Within r²SCAN, AgMgSb (space group F-43m) is found to have a bulk elastic modulus of 66 GPa.
Within HSE, Sn2CuCaLiTe4 (space group R3m) is found to have a calculated E_g (direct) of 1.20 eV and a crystallographic density D_x of 5.51 g cm⁻³.
Cd2Se3S (space group Pc) was studied in strained cells' levels (r2SCAN, without spin-orbit coupling), where its deformation potential E_def of the valence band equals 2.3 eV.
TcCuO4 (space group I-4) was studied in r2SCAN+U, where its bulk elastic modulus equals 3 GPa.
Within r²SCAN, the AuRa (211) surface (space group Pm-3m) is found to have an E_surf of 0.44 J/m².
Sb4Se5S (space group P2_1/m) was studied in r2SCAN+rVV10, where its calculated E_g (direct) equals 1.19 eV.
ZnBe3Se4 (space group Pmn21) was studied in r2SCAN+rVV10, where its formation energy equals -0.90 eV/atom.
Within GGA-PBEsol, Sc2Mg14N3 (space group P-3m1) is found to have a net spin moment of 0.00 μB per atom.
SnTiO4 (space group I4_1md) (temperature: 300) was studied in Boltzmann equation in PET-MAD, on a structure that the potential relaxed and DFT didn't, where its mean lattice thermal conductivity κ_L at room temperature (BTE, machine learning potential) equals 5.14 W/m·K, its lattice thermal conductivity along the most conductive direction at room temperature from the Boltzmann transport equation with a machine-learned potential equals 6.36 W/m·K, its lowest directional lattice thermal conductivity at room temperature from the Boltzmann transport equation with a machine-learning interatomic potential equals 4.53 W/m·K, its ratio of largest to smallest principal lattice thermal conductivity at room temperature from the phonon Boltzmann equation with a machine-learnt potential equals 1.40, its isotopically pure mean κ_L at room temperature (MLIP, BTE) equals 5.16 W/m·K and its MLIP-predicted mean relative line width of the phonon modes at room temperature from the Peierls-Boltzmann equation equals 4.70 %.
TcRuSi (space group I4mm) was studied in GGA-PBEsol, where its crystallographic density D_x equals 9.76 g cm⁻³, its decomposition energy ΔE_d (compound minus competing phases) equals 67 meV atom⁻¹ and its DOS at the Fermi level equals 0.71 per eV per atom.
Within r2SCAN with the gap of HSE06, with independent particles, Bi2DyO4Cl (space group P4/mmm) is found to have an imaginary refractive index k of the film at 193 nm of 1.19 and a refractive index n of the film at 193 nm of 2.90.
Ag2HfTiO2(AsO4)2 (space group Pna21) was studied in HSE, where its calculated electronic band gap equals 4.03 eV.
Within GGA-PBEsol, ZrTi (space group Pmma) is found to have a G of 35 GPa and a Young's modulus of 94 GPa.
Cu3Au3Ta2Se8 (space group R3m) was studied in HSE, where its average volume per atom equals 26.2 A^3/atom.
Within r²SCAN, Nb4Ti4Ba4KRb3O24 (space group Cm) is found to have a bulk elastic modulus of 104 GPa.
Within r²SCAN, CuNi3Co3Si14 (space group R3) (spin-orbit: if heavy) is found to have a phonon-limited resistivity at room temperature along the most conductive direction (r2SCAN, with any spin-orbit correction) of 6.98 uOhm cm, a r2SCAN electrical resistivity anisotropy ratio (max/min, including any SOC correction) of 1.05, a r2SCAN Ziman electron-phonon resistivity at 77 K, SOC-corrected where applicable of 0.66 uOhm cm, a temperature coefficient of the phonon-limited resistivity at room temperature (r2SCAN, with any spin-orbit correction) of 0.419 % per K, a Drude relaxation time at room temperature (r2SCAN, with any spin-orbit correction) of 28.8 fs and a r2SCAN plasma energy including any spin-orbit correction of 4.89 eV.